Computed values

crystal; space group; system; functional; remark; substitution energy [eV]
Hf4RhAu; P4/mmm, tetragonal; yttrium substitutional on hafnium (13-fold site), sublattice concentration 1/16; r2SCAN; -; 0.88
Y3Ag3Al8; C2/m; Si substituting for Al (5-fold site), 1 in 16; r2SCAN; -; 0.26
Mn2CoAl3; P4/mmm; Ge substituting for Al (12-fold site), 1 in 12; PBEsol; -; 0.26
V2CuAl; P4/mmm; Ag substituting for Cu, 1 in 8; SevenNet-l3i5 (machine-learned potential); -; 0.72
La2VIr4Si3; P-4m2, tetragonal; germanium substitutional on silicon (5-fold site), sublattice concentration 1/9; r2SCAN; -; 0.67
HgZn5S5Se; P3m1, trigonal; phosphorus substitutional on sulfur (site 5 of 5), sublattice concentration 1/20; MACE-MPA-0 (machine-learned potential); -; 1.57
PtPdTe2Se2; P2_1/c, monoclinic; phosphorus substitutional on selenium, sublattice concentration 1/8; r²SCAN+rVV10+SOC; doubtful: it includes the strain energy of another functional's geometry; 0.16
CuAl2O4; I4_1/amd, tetragonal; silicon substitutional on aluminum, sublattice concentration 1/8; r2SCAN; -; 0.36
Rh2In2Sn; P4/mbm, tetragonal; germanium substitutional on tin, sublattice concentration 1/6; HSE06; -; 0.23
Pt2B; P63/mmc; In substituting for Pt, 1 in 16; r2SCAN; -; -0.41
hexagonal GaN; -; nickel substitutional on gallium, sublattice concentration 1/18; r2SCAN; -; 2.95
GeAs2Te4; R-3m, rhombohedral; antimony substitutional on germanium, sublattice concentration 1/4; HSE06; doubtful: it includes the strain energy of another functional's geometry; 0.54
Sc2CoPt3Si4; P-4m2, tetragonal; arsenic substitutional on silicon (site 3 of 3), sublattice concentration 1/16; HSE06; doubtful: it includes the strain energy of another functional's geometry; 0.49
Sb2AsS2; C2/m; Cr substituting for Sb (3-fold site), 1 in 12; rVV10; -; 0.92
spinel ZnGa2O4; -; beryllium substitutional on zinc, sublattice concentration 1/4; HSE06; doubtful: it includes the strain energy of another functional's geometry; -1.24
Sb4Se3Te3; Cm, monoclinic; arsenic substitutional on tellurium (site 2 of 3), sublattice concentration 1/9; PET-OMAD-S (machine-learned potential); doubtful: it includes the strain energy of another functional's geometry; 0.49
TaSe3; P21/m; Y substituting for Ta (site 2 of 2), 1 in 8; rVV10; -; -1.24
SiO2; C2/m, monoclinic; germanium substitutional on oxygen (site 8 of 8), sublattice concentration 1/24; r2SCAN; -; 7.59
Rb2NaTlF6; Fm-3m, cubic; tin substitutional on thallium, sublattice concentration 1/4; MACE-MPA-0 (machine-learned potential); -; -3.21
high-pressure clinoenstatite (MgSiO3); C2/c; C substituting for Si, 1 in 8; PBEsol; -; 5.74
CaGa4O7; C2/c, monoclinic; molybdenum substitutional on gallium (site 2 of 2), sublattice concentration 1/16; PBEsol; doubtful; 3.25
Y2Ru2BSi2; C2/m; Ga substituting for B, 1 in 4; PET-MAD-S 1.6 (machine-learned potential); -; 1.52
InGaSe2; P-6m2, hexagonal; sulfur substitutional on selenium (site 2 of 4), sublattice concentration 1/24; vdW-DF2; -; -0.18
ZrMn2Pd9; P4/mmm, tetragonal; cadmium substitutional on palladium (site 4 of 4), sublattice concentration 1/18; BEEF-vdW; doubtful: it includes the strain energy of another functional's geometry; 0.07
Au7AgIn2Sb2; C2/m, monoclinic; phosphorus substitutional on antimony, sublattice concentration 1/4; GAM; doubtful: it includes the strain energy of another functional's geometry; 1.37
Zr3InN; Cmcm, orthorhombic; oxygen substitutional on nitrogen, sublattice concentration 1/6; r2SCAN; -; -1.50
SrMg2SnSi; I4mm, tetragonal; gallium substitutional on tin, sublattice concentration 1/5; r²SCAN+SOC; -; 0.11
Ta4Mo3; R-3m, rhombohedral; titanium substitutional on tantalum (site 1 of 2), sublattice concentration 1/16; OFR2; doubtful: it includes the strain energy of another functional's geometry; 0.22
O1-NiO2; P-3m1, trigonal; palladium substitutional on nickel, sublattice concentration 1/18; rVV10; -; 1.40
W2SnS4Se2; P1, triclinic; tellurium substitutional on sulfur (site 4 of 4), sublattice concentration 1/16; optB86b-vdW; doubtful: it includes the strain energy of another functional's geometry; 0.94
Zn2Mo3O8; P6_3mc, hexagonal; gold substitutional on molybdenum, sublattice concentration 1/6; PBEsol; doubtful: the cells may differ in a second way, such as a distortion that only some of them made, so their differences needn't come from the stated change; 6.40
rhombohedral LiNbO3; R3c, rhombohedral; boron substitutional on lithium, sublattice concentration 1/8; HSE06; doubtful: it includes the strain energy of another functional's geometry; 3.77